First-principles data

Hg substituting for In in wurtzite InAs (space group P63mc) (1 in 18) was studied in DFT (PBEsol) (remark: doubtful), where its substitution energy E_sub equals 1.08 eV.
Within PET-MAD-S 1.6 (machine-learned potential), Si substituting for P (site 3 of 6) in In5Al2NP6 (space group P1) (1 in 12) is found to have a substitution energy E_sub of 2.20 eV.
Within AM05, Te substituting for Sb (next to 4 Ga) in Ga3AlSb4 (space group Amm2) (1 in 16) (remark: doubtful: it includes the strain energy of another functional's geometry) is found to have a substitution energy E_sub of 0.34 eV.
Within MS-PBEl, a niobium-for-titanium substitution in TiMnFe4 (space group F-43m) (on 1 of 4 sublattice sites) (remark: doubtful: it includes the strain energy of another functional's geometry) is found to have a substitution energy E_sub of 0.22 eV.
Within HSE06 hybrid DFT, a niobium-for-zinc substitution in stannite-type Cu2ZnGeS4 (on 1 of 5 sublattice sites) (remark: doubtful: it includes the strain energy of another functional's geometry) is found to have a substitution energy E_sub of 2.12 eV.
A gold-for-platinum substitution (site 1 of 3) in Na3Pt10Si5 (space group R32) (on 1 of 20 sublattice sites) was studied in PET-OMat-S (machine-learned potential), where its substitution energy E_sub equals 0.42 eV.
An indium-for-tungsten substitution (6-fold site) in W5Si3 (space group C2/c) (on 1 of 20 sublattice sites) was studied in HSE06 hybrid DFT, where its substitution energy E_sub equals 3.17 eV.
Within HSE06 hybrid DFT, a tin-for-antimony substitution (site 2 of 8) in ordered Ga0.625Al0.375Sb (space group Cm) (on 1 of 24 sublattice sites) (remark: doubtful: it includes the strain energy of another functional's geometry) is found to have a substitution energy E_sub of 1.05 eV.
A palladium-for-hafnium substitution in c-Hf3N4 (on 1 of 12 sublattice sites) was studied in DFT-LDA (remark: doubtful: it includes the strain energy of another functional's geometry), where its substitution energy E_sub equals 8.16 eV.
A gold-for-bismuth substitution in SrBi2O6 (space group P-31m) (on 1 of 6 sublattice sites) was studied in DFT (PBEsol), where its substitution energy E_sub equals 2.98 eV.
An arsenic-for-sulfur substitution (next to 3 Re) in TaRe3S4Te4 (space group R3m) (on 1 of 16 sublattice sites) was studied in HSE06 hybrid DFT, where its substitution energy E_sub equals 1.12 eV.
Within SevenNet-0 (machine-learned potential), an antimony-for-copper substitution in CaCu2O3 (space group Pmmn) (on 1 of 16 sublattice sites) is found to have a substitution energy E_sub of -0.89 eV.
Zn substituting for Mg (13-fold site) in Mg4CuIn (space group C2/c) (1 in 16) was studied in PET-MAD-S 1.6 (machine-learned potential), where its substitution energy E_sub equals 0.35 eV.
A bismuth-for-selenium substitution (site 3 of 4) in MgCd5Se4Te2 (space group P3m1) (on 1 of 12 sublattice sites) was studied in DFT (PBEsol), where its substitution energy E_sub equals 2.42 eV.
Within DFT-LDA, a silver-for-magnesium substitution in Mg4As3 (space group I-43d) (on 1 of 16 sublattice sites) (remark: doubtful: it includes the strain energy of another functional's geometry) is found to have a substitution energy E_sub of 1.01 eV.
Within r²SCAN+rVV10, Sb substituting for Si (4-fold site) in ScPt2Si2 (space group P4/nmm) (1 in 16) is found to have a substitution energy E_sub of 1.56 eV.
Se substituting for Zn in Cu2ZnSnS4 (space group I-4) (1 in 4) was studied in r²SCAN+rVV10, where its substitution energy E_sub equals 3.66 eV.
Within HSE06+D3(BJ), a selenium-for-oxygen substitution in O1-NiO2 (space group P-3m1) (on 1 of 18 sublattice sites) (remark: doubtful: it includes the strain energy of another functional's geometry) is found to have a substitution energy E_sub of 0.97 eV.
A niobium-for-titanium substitution (next to 8 Al and 4 Ti) in Ti3InAl2 (space group P4/mmm) (on 1 of 12 sublattice sites) was studied in DFT (PBEsol), where its substitution energy E_sub equals 0.15 eV.
Se substituting for S in AgCu2TiS4 (space group I-42m) (1 in 16) was studied in HSE06 hybrid DFT, where its substitution energy E_sub equals 0.14 eV.
Within MACE-MPA-0 (machine-learned potential), an antimony-for-cobalt substitution in Heusler Co2FeSi (on 1 of 16 sublattice sites) is found to have a substitution energy E_sub of 3.93 eV.
Within optPBE-vdW, a chlorine-for-oxygen substitution (site 2 of 5) in LuScHfO5 (space group Cmc21) (on 1 of 20 sublattice sites) (remark: doubtful: it includes the strain energy of another functional's geometry) is found to have a substitution energy E_sub of 4.82 eV.
Within N12, a phosphorus-for-sulfur substitution (site 1 of 2) in In8TeS2Se5 (space group P3m1) (on 1 of 6 sublattice sites) (remark: doubtful: it includes the strain energy of another functional's geometry) is found to have a substitution energy E_sub of 1.57 eV.
Within HSE06 hybrid DFT, Re substituting for W in hexagonal WC (space group P-6m2) (1 in 18) is found to have a substitution energy E_sub of -0.01 eV.